| compound | space group | system | method | remark | result |
|---|---|---|---|---|---|
| amorphous Ga-Zn-O with Ga:Zn = 5:1 | - | O atom (neighbours Ga at 1.87 Å (which has 4 O), Ga at 1.88 Å (5 O), Ga at 1.98 Å (4 O); 2.66 Å from the defect) at interstitial H (charge -1; as H on metal; nearest metals Ga at 1.5 Å, Ga at 2.4 Å, Ga at 2.6 Å, Ga at 3.0 Å and Ga at 3.1 Å) | r2SCAN ΔSCF | not checked against measurements; a learned potential made the glass; usually not the lowest form at this charge; without the cell's charged background, about 0.2 eV higher per unit of positive charge | ΔEB(O 1s) with respect to the pristine-film O average -0.60 eV |
| α-cristobalite SiO2 (101) with silanol number αOH = 4.9 nm⁻² (single silanols) | - | O atom (in CHMnO2; bonded to C; accepting an H bond from O) of the adsorbed product of the step O-Mn(EtCp)* + HCOOH → O-Mn(O2CH)* + EtCpH (earlier: Mn(EtCp)2 binds at O-H and loses EtCp as EtCpH), coverage 0.61 per nm² | PBEsol ΔSCF on r2SCAN+rVV10 geometries | not checked against measurements; the product may have lower forms | O 1s binding energy shift relative to O bonded to C in gas-phase HCOOH -1.19 eV |
| amorphous SiO2 with a monoclinic HfO2(001) overlayer | - | O atom (bonded to 1 Si at 1.60 Å and 1 Hf at 1.97 Å with an angle of 136°; 2.5 Å from the defect's centre; 0.8 Å into the amorphous SiO2 from the interface) at interstitial H (charge -1; 1.5 Å into the amorphous SiO2 from the interface) in a stack | PBEsol ΔSCF on HSE06 geometries | atoms' shifts narrowly missed their lab check; one small model of the interface; atoms move off their sites | O 1s core-level shift (CLS) referenced to the same atom in the defect-free cell -0.39 eV; O 1s chemical shift due to initial-state effects, relative to the same atom in the defect-free system -0.38 eV; O 1s chemical shift due to final-state effects, relative to the same atom in the defect-free system -0.01 eV |
| SiO2 layer on the (001) surface of silicon | - | added O atom (bonded to 2 Si at 1.59 to 1.68 Å with an angle of 138°; 0.8 Å into the Si from the interface) at a Si dangling bond (backed by three Si, a model of the Pb1 centre) with added O (charge +1; 0.8 Å into the Si from the interface) in a stack | HSE06 ΔSCF | atoms' shifts narrowly missed their lab check; one small model of the interface; the defect has rebonded away from its first site; includes this model's interface dipole | core-level shift (CLS) of O 1s from its mean binding energy inside the pristine (defect-free) amorphous SiO2 -0.59 eV |
| amorphous Ga-Zn oxide (Ga:Zn = 1:2) | - | O atom (neighbours Ga at 1.82 Å (which has 4 O), Zn at 1.93 Å (4 O), Zn at 2.10 Å (5 O); 2.74 Å from the defect) at interstitial H (charge -1; as H on metal; nearest metals Zn at 1.6 Å, Zn at 1.7 Å, Zn at 2.9 Å, Zn at 3.1 Å and Ga at 3.2 Å) | HSE06 ΔSCF on r2SCAN geometries | not checked against measurements; a learned potential made the glass; usually not the lowest form at this charge; without the cell's charged background, about 0.2 eV higher per unit of positive charge | ΔEB(O 1s) with respect to the pristine-film O average -0.85 eV |
| SiO2/strained-Si0.5Ge0.5(001) (in-plane lattice constant of Si) | - | O atom (bonded to 2 Si at 1.62 to 1.64 Å with an angle of 138°; 2.5 Å from the defect's centre; 0.8 Å into the Si0.5Ge0.5 from the interface) at interstitial H (charge -1; 1.0 Å into the amorphous SiO2 from the interface) in a stack | HSE06 ΔSCF | atoms' shifts narrowly missed their lab check; one small model of the interface; the alloy is an ordered stand-in; includes a wider rearrangement of the stack; atoms move off their sites; includes this model's interface dipole | core-level shift (CLS) of O 1s from its mean binding energy inside the pristine (defect-free) amorphous SiO2 -1.96 eV |
| amorphous Al2O3 on amorphous SiO2 | - | O atom (bonded to 3 Al at 1.78 to 1.88 Å; 2.5 Å from the defect's centre; 3.1 Å into the amorphous Al2O3 from the interface) at an O vacancy (charge 0; 3.7 Å into the amorphous Al2O3 from the interface) in a stack | r2SCAN ΔSCF on HSE06 geometries | atoms' shifts narrowly missed their lab check; one small model of the interface | O 1s core-level shift (CLS) referenced to the same atom in the defect-free cell -0.02 eV |
| monoclinic O2Zr | P21/c | complex formed by a hafnium-for-zirconium substitution and a fluorine interstitial defect, charge -1, atom: O with 2 Zr at 2.07 Å, 1 Hf at 2.13 Å and 1 F at 2.45 Å, 2.1 Å from the defect | r2SCAN ΔSCF | such values missed their lab check | oxygen 1s core-electron binding energy minus its value at the same site in the defect-free lattice -0.27 eV; O 1s XPS chemical shift vs. the mean of all oxygen sites in the defect-free crystal -0.49 eV; O 1s BE shift due to initial-state effects, relative to the same lattice site in the pristine bulk -0.31 eV; final-state relaxation contribution to the O 1s BE shift from the perfect-lattice value at the same site 0.04 eV |
| A-type La2O3 | - | complex formed by a germanium-for-lanthanum substitution and a nitrogen-for-oxygen substitution, charge 0, on the O site with 4 La at 2.37 to 2.45 Å, atom: O with 1 Ge at 1.81 Å and 3 La at 2.57 to 2.71 Å, 1.8 Å from the defect | PBEsol ΔSCF on r2SCAN geometries | such values missed their lab check | oxygen 1s core-electron binding energy minus its value at the same site in the defect-free lattice 0.74 eV; O 1s XPS chemical shift vs. the mean of all oxygen sites in the defect-free crystal 0.87 eV |
| bare Ru(0001) surface | - | O atom (bonded to C and Ti) of intact adsorbed Ti(OiPr)4, coverage 0.63 per nm² | r2SCAN ΔSCF on r2SCAN+rVV10 geometries | not checked against measurements; a charge-transfer final state, so the main line may lie higher | core-level O 1s binding-energy shift (relative to O bonded to C and Ti in gaseous Ti(OiPr)4, after adding the adsorbate-free surface's work function) 0.07 eV; final-state (screening) part of the O 1s shift (relative to O bonded to C and Ti in gaseous Ti(OiPr)4, after adding the adsorbate-free surface's work function) -1.96 eV |
| bare Ir(111) surface | - | O atom (bonded to C; O-C 1.14 Å; one of 2 alike) of intact adsorbed dicobalt hexacarbonyl tert-butylacetylene, coverage 0.63 per nm² | r2SCAN ΔSCF on r2SCAN+rVV10 geometries | not checked against measurements; partly dissociated, with a bond stretched by over 18%; at best metastable, as a reacted form is lower; a charge-transfer final state, so the main line may lie higher | ΔEB(O 1s) + Φ(adsorbate-free surface), relative to gaseous Co2(CO)6(HC≡CtBu), O bonded to C -1.63 eV; final-state (screening) part of the O 1s shift (relative to O bonded to C in gaseous CCTBA, after adding the adsorbate-free surface's work function) -1.96 eV |
| amorphous InGaZnO4 with a low mass density of 5.53 g cm⁻³ | - | O atom (neighbours Ga at 1.89 Å (which has 4 O), Zn at 1.93 Å (4 O), Zn at 1.96 Å (4 O); 2.8 Å from the defect) at an O vacancy holding one H (charge -1; as H on metal; the missing O was bonded to 1 Ga and 2 Zn; nearest metals Zn at 1.2 Å, Zn at 1.8 Å, Ga at 1.9 Å, Zn at 3.3 Å and Ga at 3.8 Å) | HSE06 ΔSCF on r2SCAN geometries | not checked against measurements; a learned potential made the glass; it may ionize in a larger cell; metals trap two of the electrons, and in HSE06 such forms are almost never as stable as charge +1; without the cell's charged background, about 0.2 eV higher per unit of positive charge | ΔEB(O 1s) with respect to the pristine-film O average -0.35 eV |
| amorphous Ga-Zn oxide (Ga:Zn = 1:5) | - | O atom (neighbours Ga at 1.80 Å (which has 3 O), Ga at 1.86 Å (4 O), Zn at 1.99 Å (4 O); 2.76 Å from the defect) at an O vacancy (charge +2; the missing O was bonded to 2 Ga and 1 Zn; nearest metals Ga at 2.1 Å, Zn at 2.6 Å, Zn at 3.0 Å, Ga at 3.3 Å and Zn at 3.4 Å) | HSE06 ΔSCF on r2SCAN geometries | not checked against measurements; a learned potential made the glass; without the cell's charged background, about 0.2 eV higher per unit of positive charge | ΔEB(O 1s) with respect to the pristine-film O average 0.95 eV |
| amorphous In-Ga-Zn oxide (In:Ga:Zn = 1:3:6) | - | O atom (neighbours Ga at 1.90 Å (which has 4 O), Zn at 1.97 Å (4 O), Zn at 2.03 Å (3 O), In at 2.17 Å (5 O); 2.61 Å from the defect) at an O vacancy (charge 0; the missing O was bonded to 1 Ga and 3 Zn; nearest metals Ga at 1.6 Å, Zn at 1.7 Å, Zn at 1.8 Å, Zn at 2.7 Å and Zn at 3.0 Å) | HSE06 ΔSCF on r2SCAN geometries | not checked against measurements; a learned potential made the glass | ΔEB(O 1s) with respect to the pristine-film O average 0.83 eV |
| tetragonal O4SiZr | I41/amd | complex formed by a phosphorus-for-silicon substitution and an oxygen vacancy, charge -3, atom: O with 1 P at 1.68 Å and 2 Zr at 2.16 to 2.36 Å, 1.5 Å from the defect | PBEsol ΔSCF on r2SCAN geometries | such values missed their lab check | EB(O 1s) − EB(O 1s, perfect crystal) -1.14 eV |
| hydroxylated m-HfO2(-111) with terminal and bridging OH coverages of 2.3 and 2.3 nm⁻² | - | O atom (in C6H14O2Ti; bonded to C and Ti) of the adsorbed product of the step O-H* + O-Ti(OiPr)3* → (O)2Ti(OiPr)2* + iPrOH (earlier: Ti(OiPr)4 binds at O-H and loses OiPr as iPrOH), coverage 0.76 per nm² | r2SCAN ΔSCF on r2SCAN+rVV10 geometries | not checked against measurements; the product may have lower forms | core-electron binding-energy shift of O 1s relative to O bonded to C and Ti in Ti(OiPr)4 vapour -0.10 eV; initial-state part of the O 1s shift (relative to O bonded to C and Ti in gaseous Ti(OiPr)4) 0.89 eV; final-state (screening) part of the O 1s shift (relative to O bonded to C and Ti in gaseous Ti(OiPr)4) -0.99 eV |
| amorphous In-Ga-Zn-O (In:Ga:Zn = 5:1:6) | - | O atom (of a hydroxyl; neighbours Ga at 1.96 Å (which has 5 O), In at 2.18 Å (6 O), Zn at 2.33 Å (5 O); H at 0.974 Å; 0.97 Å from the defect) at interstitial H (charge -1; as a hydroxyl; nearest metals Zn at 2.4 Å, Zn at 2.4 Å, Zn at 2.4 Å, Ga at 2.6 Å and In at 2.7 Å) | HSE06 ΔSCF on r2SCAN geometries | a learned potential made the glass; it may ionize in a larger cell; metals trap two of the electrons, and in HSE06 such forms are almost never as stable as charge +1; includes a lasting rearrangement of the glass; without the cell's charged background, about 0.2 eV higher per unit of positive charge | ΔEB(O 1s) with respect to the pristine-film O average 1.78 eV |
| non-crystalline HfO2 on top of a single MoS2 monolayer | - | O atom (bonded to 2 Hf at 1.92 to 1.96 Å with an angle of 137°; 4.7 Å from the defect's centre; 6.5 Å into the amorphous HfO2 from the other interface) at an O vacancy (charge 0; 5.1 Å into the amorphous HfO2 from the interface) in a stack | PBEsol ΔSCF on HSE06+D3(BJ) geometries | atoms' shifts narrowly missed their lab check; one small model of the interface | core-level shift (CLS) of O 1s from its mean binding energy inside the pristine (defect-free) amorphous HfO2 -0.50 eV; initial-state contribution to the O 1s core-level shift relative to the mean line position inside defect-free amorphous HfO2 -0.43 eV; O 1s final-state shift, referenced to the mean peak position in the interior of the pristine amorphous HfO2 -0.07 eV |
| amorphous In-Zn-O with In:Zn = 1:5 | - | O atom (neighbours Zn at 1.98 Å (which has 4 O), In at 2.05 Å (4 O), In at 2.07 Å (5 O); 2.35 Å from the defect) at an O vacancy (charge +2; the missing O was bonded to 2 In and 2 Zn; nearest metals In at 2.4 Å, In at 2.5 Å, Zn at 2.6 Å, Zn at 2.6 Å and Zn at 3.4 Å) | HSE06 ΔSCF on r2SCAN geometries | not checked against measurements; a learned potential made the glass; without the cell's charged background, about 0.2 eV higher per unit of positive charge | ΔEB(O 1s) with respect to the pristine-film O average 0.45 eV |
| amorphous In-Ga-Zn-O (In:Ga:Zn = 1:1:4) | - | O atom (neighbours Zn at 1.99 Å (which has 4 O), Zn at 2.07 Å (3 O), In at 2.11 Å (5 O), In at 2.22 Å (6 O); 3.22 Å from the defect) at an O vacancy (charge 0; the missing O was bonded to 4 Zn; nearest metals Zn at 1.6 Å, Zn at 1.7 Å, Zn at 1.8 Å, Zn at 1.8 Å and Ga at 3.5 Å) | LAK ΔSCF on r2SCAN geometries | not checked against measurements; a learned potential made the glass | ΔEB(O 1s) with respect to the pristine-film O average 0.05 eV |
| amorphous In-Ga-Zn oxide (In:Ga:Zn = 10:1:1) | - | O atom (neighbours Zn at 2.12 Å (which has 4 O), In at 2.15 Å (5 O), In at 2.15 Å (6 O), In at 2.18 Å (5 O)), defect-free, quenched sample 7 | HSE06 ΔSCF on r2SCAN geometries | not checked against measurements; a learned potential made the glass | ΔEB(O 1s) with respect to the pristine-film O average 0.33 eV |
| amorphous SiO2 on the (-201) surface of β-Ga2O3 | - | O atom (bonded to 3 Ga at 1.89 to 1.93 Å; 3.0 Å from the defect's centre; 1.4 Å into the β-Ga2O3 from the interface) at interstitial H (charge -1; 1.1 Å into the β-Ga2O3 from the interface) in a stack | r2SCAN ΔSCF on HSE06 geometries | atoms' shifts narrowly missed their lab check; one small model of the interface; includes a wider rearrangement of the stack; a lower structure may be missing | EB shift of O 1s referenced to the mean line in β-Ga2O3 without the defect -1.23 eV |
| amorphous In-Zn-O with In:Zn = 1:1 | - | O atom (neighbours Zn at 1.95 Å (which has 4 O), In at 2.10 Å (6 O), In at 2.12 Å (6 O), Zn at 2.34 Å (5 O)), defect-free, quenched sample 5 | HSE06 ΔSCF on r2SCAN geometries | not checked against measurements; a learned potential made the glass | ΔEB(O 1s) with respect to the pristine-film O average -0.08 eV |
| amorphous In-Ga-Zn oxide (In:Ga:Zn = 3:2:1) | - | O atom (neighbours In at 2.09 Å (which has 5 O), In at 2.09 Å (5 O), Zn at 2.17 Å (5 O), In at 2.39 Å (7 O)), defect-free, quenched sample 6 | LAK ΔSCF on r2SCAN geometries | not checked against measurements; a learned potential made the glass | ΔEB(O 1s) with respect to the pristine-film O average 0.13 eV |
| amorphous In-Ga-O with In:Ga = 3:1 | - | O atom (of a hydroxyl; neighbours Ga at 1.99 Å (which has 6 O), In at 2.13 Å (4 O); H at 0.987 Å; 0.99 Å from the defect) at interstitial H (charge -1; as a hydroxyl; nearest metals Ga at 2.7 Å, Ga at 2.7 Å, In at 2.8 Å, In at 2.8 Å and Ga at 3.2 Å) | HSE06 ΔSCF on r2SCAN geometries | a learned potential made the glass; metals trap two of the electrons, and in HSE06 such forms are almost never as stable as charge +1; includes a lasting rearrangement of the glass; without the cell's charged background, about 0.2 eV higher per unit of positive charge | ΔEB(O 1s) with respect to the pristine-film O average 0.27 eV |
| amorphous In-Ga-Zn-O (In:Ga:Zn = 5:1:3) | - | O atom (neighbours Ga at 2.00 Å (which has 6 O), In at 2.14 Å (6 O), In at 2.19 Å (6 O), In at 2.25 Å (5 O)), defect-free, quenched sample 6 | r2SCAN ΔSCF | not checked against measurements; a learned potential made the glass | ΔEB(O 1s) with respect to the pristine-film O average 0.03 eV |
| corundum (Al2O3) | - | complex formed by a gallium-for-aluminum substitution and a nitrogen-for-oxygen substitution, charge +3, atom: O with 1 N at 1.49 Å and 3 Al at 1.86 to 2.18 Å, 1.5 Å from the defect | HSE06 ΔSCF on r2SCAN geometries | such values missed their lab check | EB(O 1s) − EB(O 1s, perfect crystal) 3.80 eV |
| amorphous In-Ga-O with In:Ga = 1:2 | - | O atom (neighbours Ga at 1.83 Å (which has 4 O), In at 2.06 Å (5 O), In at 2.15 Å (5 O)), defect-free, quenched sample 5 | HSE06 ΔSCF on r2SCAN geometries | not checked against measurements; a learned potential made the glass | ΔEB(O 1s) with respect to the pristine-film O average 0.23 eV |
| Al2O3/Al0.25Ga0.75N(0001) | - | O atom (bonded to 2 Al at 1.77 Å and 1 Ga at 2.01 Å; 2.3 Å from the defect's centre; 0.9 Å into the amorphous Al2O3 from the interface at the Ga face (0001) of Al0.25Ga0.75N) at interstitial H (charge -1; 0.3 Å into the amorphous Al2O3 from the interface at the Ga face (0001) of Al0.25Ga0.75N) in a stack | HSE06 ΔSCF | atoms' shifts narrowly missed their lab check; one small model of the interface; the glass has partly ordered | core-level shift (CLS) of O 1s from its mean binding energy inside the pristine (defect-free) amorphous Al2O3 -0.92 eV |
| clean wz-ZnO(10-10) surface | - | O atom (in CHO2; bonded to C, and to Zn of the surface; one of 2 alike) of reacted HCOOH (split into CHO2 (on Zn) and H (on O)), coverage 0.75 per nm² | HSE06 ΔSCF on r2SCAN+rVV10 geometries | not checked against measurements; other products may be lower | O 1s binding energy shift relative to O bonded to C in gas-phase HCOOH -1.60 eV |
| amorphous Al2O3 film on bixbyite-phase In2O3(001) | - | O atom (bonded to 4 Al at 1.85 to 2.11 Å; 4.6 Å from the defect's centre; 5.1 Å into the amorphous Al2O3 from the interface) at an O vacancy (charge 0; 1.9 Å into the amorphous Al2O3 from the interface) in a stack | PBEsol ΔSCF on HSE06 geometries | atoms' shifts narrowly missed their lab check; one small model of the interface | O 1s core-level shift (CLS) referenced to the same atom in the defect-free cell 0.88 eV; O 1s chemical shift due to initial-state effects, relative to the same atom in the defect-free system 1.11 eV; O 1s chemical shift due to final-state effects, relative to the same atom in the defect-free system -0.23 eV |
| amorphous HfO2 on amorphous In2O3 | - | O atom (bonded to 1 H at 0.96 Å and 2 In at 2.17 to 2.27 Å; bonded to the added H; 2.7 Å into the amorphous In2O3 from the interface) at an In vacancy with added 3 H (charge +6; 3.0 Å into the amorphous In2O3 from the interface) in a stack | HSE06 ΔSCF | atoms' shifts narrowly missed their lab check; one small model of the interface; includes a wider rearrangement of the stack; an unsure alignment | core-level shift (CLS) of O 1s from its mean binding energy inside the pristine (defect-free) amorphous In2O3 1.87 eV |